First-principles data

With transition-state theory on rev-vdW-DF2//r2SCAN+rVV10, we obtain for the reaction C2H3O2* + H2O → AcOH + OH* at a full inhibitor layer of acetic acid (bound by AcOH + OH* → C2H3O2* + H2O; 3.4 per nm²) on a-SiO2 with an OH site density of 4.1 sites/nm² (1.45 nm² supercell, gas pressure 10 Pa) (remark: r2SCAN+rVV10 missed its lab check on layers' densities and losses; one patch of a glass that a learned potential made; the saddle covers only part of the step; the slab has a lower form) an Arrhenius activation energy of the reaction from the adsorbed state at 250 °C of 0.44 eV, a log10 k_fwd (k_fwd in s⁻¹, adsorbed reactant) at 250 °C of 7.4, a log kb (base 10, backward reaction, s⁻¹) at 250 °C of 7.4 and a log10 of the reaction probability at 250 °C of -4.4.
With DD-PBE0, we obtain for one N atom replacing one O atom in a-InGaZnO4 cooled at a rate of 3 K ps⁻¹ (first coordination shell of the O site before defect formation: Ga 1.85 Å, Zn 1.97 Å, Zn 2.14 Å, In 2.21 Å) (remark: a learned potential made the glass; not checked against measurements, and a related check on crystals missed; one site in one model) a reaction energy for filling the oxygen vacancy with ½N2 (charge state 0 → -1, Fermi level at the CBM, negative if favorable) of -0.57 eV and a reaction energy for filling the oxygen vacancy with ½N2 (charge state +2 → -1, Fermi level at the CBM, negative if favorable) of -1.48 eV.